Simulation summary

## individual Pb atom on the (10-10) surface of Ru
PBEsol results
remark: the same calculation in r2SCAN+rVV10 missed its lab check on barriers
hopping diffusion barrier E_hop along the lowest-barrier direction: 0.185 eV
second-lowest directional hopping barrier for surface diffusion: 1.023 eV

## α-cristobalite SiO2(101) with 4.9 single silanols per nm², band of the symmetric C-H stretch of CH3 bonded to Si (3 modes per cell) at the reacting site before the step O-SiMe3* + ZrCl4 → O-ZrCl3* + SiMe3Cl (earlier: SiMe3(NMe2) binds at O-H and loses NMe2 as HNMe2), 1.6 nm² cell
PBEsol results
remark: not checked against measurements
integrated IR absorption intensity per cell, polarised along the surface normal: 1.6 km/mol

## 6-atom Rh cluster on β-Si3N4(10-10) with 4.5 NH2 and 4.5 NH per nm², lowest-energy structure found, unreacted with the surface
rev-vdW-DF2 results
remark: the same calculation in r2SCAN+rVV10 missed its lab check; an atom lies within the surface; may include a change of the surface itself
−E_form per atom of the adsorbed cluster, relative to isolated adatoms (positive = stable): 1.65 eV

## amorphous phase of In-Ga-Zn-O with 1:1:4 cation stoichiometry, O atom (neighbours Zn at 1.97 Å (which has 4 O), Zn at 2.00 Å (4 O), Zn at 2.05 Å (4 O), Zn at 2.16 Å (3 O); 2.59 Å from the defect) at an O vacancy with one H 2.1 Å away (charge -1; as H on metal; the missing O was bonded to 1 Ga and 2 Zn; the metals nearest to the vacant site are Ga at 1.5 Å, Zn at 1.6 Å, Zn at 1.9 Å, Ga at 3.3 Å and Zn at 3.4 Å)
r2SCAN results
remark: not checked against measurements; a learned potential made the glass; it may ionize in a larger cell; metals trap two of the electrons, and in HSE06 such forms are almost never as stable as charge +1; without the cell's charged background, about 0.2 eV higher per unit of positive charge; with the core hole its sign may differ
initial-state ΔBE(O 1s) vs. the O mean in the defect-free film: -0.16 eV
initial-state O 1s core-level binding energy shift relative to the same atom in the defect-free structure: -0.57 eV